DFT results

AM05 run on C2 Nb1 Ta1 in R-3m, at 3 GPa finished: DOS within ~0.2 eV of EF = 0.330 states/eV per atom, Fermi velocity averaged over the Fermi surface = 7.554 10⁵ m/s
PBE+D3(BJ) run on TiPd4AlI2 in Imm2, +2.4% biaxial strain in the (001) plane, other dimensions held finished: DOS within ~0.2 eV of EF = 0.678 states/eV per atom, E_strain = 8.174 meV per atom, average in-plane stress (σxx + σyy)/2 (tensile > 0) = 2.653 GPa
PW91 run on Bi1 Cs1 O3 in Pm-3m, using the RbBiO3 cell parameters (remark: doubtful) finished: DOS within ~0.2 eV of EF = 0.563 states/eV per atom
DFT-LDA run on Bi1 Mn1 Te3 in C2/m (remark: doubtful) finished: DOS within ~0.2 eV of EF = 0.267 states/eV per atom
GGA-PBEsol run on W3Mo2 in Fmmm, -1% biaxial strain in the (001) plane finished: DOS within ~0.2 eV of EF = 0.514 states/eV per atom, E_strain = 5.539 meV per atom, average in-plane stress (σxx + σyy)/2 (tensile > 0) = -5.596 GPa
DFT-LDA run on BaHfGe in P4/nmm finished: DOS within ~0.2 eV of EF = 1.282 states/eV per atom
AM05 run on Ag1 Re1 in Cmmm finished: DOS within ~0.2 eV of EF = 0.766 states/eV per atom, Fermi velocity averaged over the Fermi surface = 5.698 10⁵ m/s
GGA-PBEsol run on RuNiGe2 in P21, -0.8% biaxial strain in the (010) plane (remark: doubtful) finished: DOS within ~0.2 eV of EF = 0.187 states/eV per atom
rev-vdW-DF2 run on C1 Hf1 in P63/mmc finished: DOS within ~0.2 eV of EF = 0.221 states/eV per atom
DFT-LDA run on Mo1 Re1 S4 in P-6m2 finished: DOS within ~0.2 eV of EF = 0.558 states/eV per atom
GGA-PBE run on Al2 Ga1 Si1 Sr1 in P-3m1, uniaxial strain ∥ [1-100]: +2% finished: DOS within ~0.2 eV of EF = 0.320 states/eV per atom, E_strain = 1.900 meV per atom, uniaxial stress σ (positive in tension) = 1.250 GPa
DFT-LDA run on Cd3 S2 Se1 in P-3m1 (remark: doubtful) finished: DOS within ~0.2 eV of EF = 0.148 states/eV per atom
r²SCAN run on C3 Ge4 Si1 in P3m1 finished: DOS within ~0.2 eV of EF = 0.177 states/eV per atom
WC run on NbWC2 in R-3m finished: DOS within ~0.2 eV of EF = 0.413 states/eV per atom, Fermi velocity averaged over the Fermi surface = 7.032 10⁵ m/s
rSCAN run on Cu1 In1 Te2 in C2/m finished: DOS within ~0.2 eV of EF = 0.628 states/eV per atom, Fermi velocity averaged over the Fermi surface = 5.616 10⁵ m/s
GGA-PBE run on Ge1 Ni2 Pd2 Si3 in Pm, (010) in-plane biaxial strain of -3.6% finished: DOS within ~0.2 eV of EF = 0.267 states/eV per atom, average in-plane stress (σxx + σyy)/2 (tensile > 0) = -4.659 GPa
GGA-PBEsol run on Ni3 Sb2 Sn2 in Cm, (001) in-plane biaxial strain of -1.5% finished: DOS within ~0.2 eV of EF = 0.399 states/eV per atom, E_strain = 4.791 meV per atom, average in-plane stress (σxx + σyy)/2 (tensile > 0) = -2.821 GPa
PW91 run on Tl2Al5 in C2/m finished: DOS within ~0.2 eV of EF = 0.379 states/eV per atom
GGA-PBEsol run on Au in Fm-3m finished: DOS within ~0.2 eV of EF = 0.296 states/eV per atom, Fermi velocity averaged over the Fermi surface = 13.08 10⁵ m/s
GGA-PBE run on Al4 Zn1 in R-3m finished: DOS within ~0.2 eV of EF = 0.378 states/eV per atom
PBE+D3+U run on Cl2 Cu1 I2 Sb1 in P3m1, at 3 GPa finished: DOS within ~0.2 eV of EF = 0.346 states/eV per atom
GGA-PBE run on TaCuS2 in P63mc, +1.5% biaxial strain in the (0001) plane finished: DOS within ~0.2 eV of EF = 0.041 states/eV per atom, E_strain = 4.207 meV per atom, average in-plane stress (σxx + σyy)/2 (tensile > 0) = 2.846 GPa
DFT-LDA run on Ni2 Sn1 W1 in Fm-3m, using the Ni2MnSn cell parameters finished: DOS within ~0.2 eV of EF = 1.072 states/eV per atom, Fermi velocity averaged over the Fermi surface = 2.830 10⁵ m/s, maximum site-projected spin moment = 0.000 μ_B
rev-vdW-DF2 run on TaSnSe4 in P-6m2 finished: DOS within ~0.2 eV of EF = 0.583 states/eV per atom